Relaxed structures from a DFT study of cyclo[C(CH2)CHCHCHCH] adsorbed on Hf/N-terminated HfN(100)

They can include metastable forms and reference structures, such as a clean host or a free molecule. Learned potentials proposed many of the starting structures, and made any amorphous part.

A slab (C6H6Hf40N40), relaxed in rev-vdW-DF2 with the first 40 atoms held:
92
Lattice="10.1277 0 0 0 10.1277 0 0 0 22.5" pbc="T T F"
N 0.01 0 6
Hf 5.074 0 6
N 3.048 1.013 6
Hf 8.112 1.013 6
Hf 1.023 2.026 6
N 6.087 2.026 6
Hf 4.061 3.038 6
N 9.125 3.038 6
N 2.035 4.051 6
Hf 7.099 4.051 6
Hf 0.01 5.064 6
N 5.074 5.064 6
Hf 3.048 6.077 6
N 8.112 6.077 6
N 1.023 7.089 6
Hf 6.087 7.089 6
N 4.061 8.102 6
Hf 9.125 8.102 6
Hf 2.035 9.115 6
N 7.099 9.115 6
Hf 0.01 0 8.265
N 5.074 0 8.265
Hf 3.048 1.013 8.265
N 8.112 1.013 8.265
N 1.023 2.026 8.265
Hf 6.087 2.026 8.265
N 4.061 3.038 8.265
Hf 9.125 3.038 8.265
Hf 2.035 4.051 8.265
N 7.099 4.051 8.265
N 0.01 5.064 8.265
Hf 5.074 5.064 8.265
N 3.048 6.077 8.265
Hf 8.112 6.077 8.265
Hf 1.023 7.089 8.265
N 6.087 7.089 8.265
Hf 4.061 8.102 8.265
N 9.125 8.102 8.265
N 2.035 9.115 8.265
Hf 7.099 9.115 8.265
Hf 5.072 0.003 10.535
Hf 8.116 1.031 10.518
Hf 1.012 2.051 10.529
Hf 4.055 3.044 10.534
Hf 7.125 4.05 10.532
Hf 0.004 5.052 10.493
Hf 3.034 6.077 10.53
Hf 6.097 7.084 10.53
Hf 9.131 8.084 10.528
Hf 2.038 9.113 10.53
N 0.008 0.003 10.563
N 3.038 1.022 10.562
N 6.088 2.033 10.558
N 9.127 3.035 10.567
N 2.034 4.058 10.594
N 5.078 5.065 10.575
N 8.118 6.074 10.595
N 1.021 7.087 10.571
N 4.063 8.095 10.556
N 7.11 9.116 10.565
N 0.017 5.072 12.634
Hf 0.017 -0.001 12.705
Hf 3.054 1.019 12.713
Hf 6.084 2.022 12.707
Hf 5.079 5.067 12.718
Hf 4.058 8.113 12.708
Hf 7.093 9.109 12.709
N 8.109 1.005 12.805
N 1.024 2.023 12.828
Hf 1.994 4.082 12.833
N 7.094 4.052 12.831
N 3.074 6.082 12.805
Hf 8.166 6.061 12.832
Hf 1.026 7.093 12.791
N 9.118 8.123 12.805
N 5.078 0.003 12.863
N 4.051 3.048 12.857
Hf 9.112 3.016 12.924
N 6.098 7.083 12.855
N 2.038 9.121 12.867
C 9.112 3.034 15.266
C 9.771 4.328 15.338
C 1.066 4.556 15.288
C 9.122 5.614 15.289
C 1.277 5.988 15.332
C 0.032 6.625 15.331
H 2.237 6.479 15.49
H 9.995 7.69 15.496
H 9.707 2.209 15.685
H 8.092 3.031 15.677
H 1.794 3.824 15.656
H 8.104 5.776 15.662

A slab (C6H6Hf40N40), relaxed in rev-vdW-DF2 with the first 40 atoms held:
92
Lattice="10.1277 0 0 0 10.1277 0 0 0 22.5" pbc="T T F"
N 0.01 0 6
Hf 5.074 0 6
N 3.048 1.013 6
Hf 8.112 1.013 6
Hf 1.023 2.026 6
N 6.087 2.026 6
Hf 4.061 3.038 6
N 9.125 3.038 6
N 2.035 4.051 6
Hf 7.099 4.051 6
Hf 0.01 5.064 6
N 5.074 5.064 6
Hf 3.048 6.077 6
N 8.112 6.077 6
N 1.023 7.089 6
Hf 6.087 7.089 6
N 4.061 8.102 6
Hf 9.125 8.102 6
Hf 2.035 9.115 6
N 7.099 9.115 6
Hf 0.01 0 8.265
N 5.074 0 8.265
Hf 3.048 1.013 8.265
N 8.112 1.013 8.265
N 1.023 2.026 8.265
Hf 6.087 2.026 8.265
N 4.061 3.038 8.265
Hf 9.125 3.038 8.265
Hf 2.035 4.051 8.265
N 7.099 4.051 8.265
N 0.01 5.064 8.265
Hf 5.074 5.064 8.265
N 3.048 6.077 8.265
Hf 8.112 6.077 8.265
Hf 1.023 7.089 8.265
N 6.087 7.089 8.265
Hf 4.061 8.102 8.265
N 9.125 8.102 8.265
N 2.035 9.115 8.265
Hf 7.099 9.115 8.265
Hf 8.116 0.968 10.527
Hf 1.01 2.01 10.528
Hf 4.058 3.035 10.529
N 2.033 4.045 10.545
Hf 7.101 4.048 10.527
Hf 0.015 5.072 10.531
Hf 3.056 6.073 10.528
Hf 6.109 7.12 10.521
Hf 9.102 8.142 10.526
Hf 2.015 9.128 10.523
Hf 5.109 10.11 10.522
N 0.011 0.003 10.571
N 3.057 1.006 10.569
N 6.095 2.02 10.565
N 9.121 3.028 10.566
N 5.085 5.073 10.562
N 8.117 6.084 10.562
N 1.016 7.101 10.564
N 4.058 8.105 10.563
N 7.1 9.114 10.624
Hf 3.044 1.024 12.707
Hf 6.095 2.017 12.707
Hf 9.133 3.057 12.707
Hf 2.039 4.059 12.703
Hf 5.07 5.049 12.708
Hf 8.116 6.087 12.706
Hf 1.036 7.078 12.705
Hf 4.068 8.097 12.701
N 5.072 0.004 12.78
N 8.114 1.02 12.753
N 1.024 2.027 12.835
N 6.087 7.084 12.778
N 9.129 8.096 12.75
N 2.042 9.113 12.829
N 4.064 3.033 12.858
N 7.102 4.048 12.854
N 0.01 5.07 12.862
N 3.056 6.083 12.858
Hf 10.124 10.126 12.902
Hf 7.071 9.1 13.287
C 9.741 10.004 15.227
C 8.358 9.529 15.406
C 7.162 0.195 15.459
H 7.144 1.285 15.504
H 8.571 7.298 15.486
C 7.909 8.165 15.453
C 6.492 8.137 15.597
C 6.03 9.465 15.599
H 9.889 0.871 15.678
H 5.877 7.243 15.671
H 0.34 9.313 15.684
H 4.994 9.785 15.682

A slab (C6H6Hf40N40), relaxed in rev-vdW-DF2 with the first 40 atoms held:
92
Lattice="10.1277 0 0 0 10.1277 0 0 0 22.5" pbc="T T F"
N 0.01 0 6
Hf 5.074 0 6
N 3.048 1.013 6
Hf 8.112 1.013 6
Hf 1.023 2.026 6
N 6.087 2.026 6
Hf 4.061 3.038 6
N 9.125 3.038 6
N 2.035 4.051 6
Hf 7.099 4.051 6
Hf 0.01 5.064 6
N 5.074 5.064 6
Hf 3.048 6.077 6
N 8.112 6.077 6
N 1.023 7.089 6
Hf 6.087 7.089 6
N 4.061 8.102 6
Hf 9.125 8.102 6
Hf 2.035 9.115 6
N 7.099 9.115 6
Hf 0.01 0 8.265
N 5.074 0 8.265
Hf 3.048 1.013 8.265
N 8.112 1.013 8.265
N 1.023 2.026 8.265
Hf 6.087 2.026 8.265
N 4.061 3.038 8.265
Hf 9.125 3.038 8.265
Hf 2.035 4.051 8.265
N 7.099 4.051 8.265
N 0.01 5.064 8.265
Hf 5.074 5.064 8.265
N 3.048 6.077 8.265
Hf 8.112 6.077 8.265
Hf 1.023 7.089 8.265
N 6.087 7.089 8.265
Hf 4.061 8.102 8.265
N 9.125 8.102 8.265
N 2.035 9.115 8.265
Hf 7.099 9.115 8.265
Hf 5.082 0.01 10.532
Hf 8.102 1.015 10.536
Hf 1.03 2.021 10.527
Hf 4.086 3.042 10.512
Hf 7.09 4.066 10.501
Hf 10.117 5.08 10.526
Hf 3.057 6.074 10.527
Hf 6.1 7.072 10.534
Hf 9.114 8.087 10.536
Hf 2.033 9.116 10.535
N 3.059 1.017 10.558
N 6.094 2.031 10.595
N 9.124 3.041 10.556
N 2.037 4.053 10.566
N 5.074 5.064 10.575
N 8.108 6.072 10.589
N 1.022 7.087 10.564
N 4.068 8.104 10.566
N 7.097 9.111 10.573
N 0.004 10.125 10.562
N 7.125 4.035 12.642
Hf 0.02 0.008 12.711
Hf 3.056 1.02 12.715
N 4.061 3.042 12.742
Hf 9.142 3.032 12.696
Hf 2.047 4.045 12.714
Hf 1.02 7.091 12.717
Hf 4.054 8.105 12.71
Hf 7.101 9.123 12.724
N 5.081 0.01 12.849
N 0.009 5.059 12.828
Hf 5.042 5.068 12.83
N 3.039 6.085 12.835
N 6.081 7.102 12.832
N 8.116 1.016 12.852
N 1.033 2.027 12.859
Hf 6.09 2.07 12.864
Hf 8.08 6.031 12.931
N 9.116 8.093 12.86
N 2.034 9.116 12.859
C 7.58 5.256 15.152
C 6.305 2.957 15.313
C 6.375 4.405 15.26
C 5.026 4.867 15.373
H 8.471 4.728 15.538
H 7.178 2.345 15.565
H 4.767 5.911 15.574
C 4.95 2.592 15.672
C 4.175 3.745 15.693
H 7.459 6.172 15.759
H 4.611 1.581 15.905
H 3.11 3.805 15.924
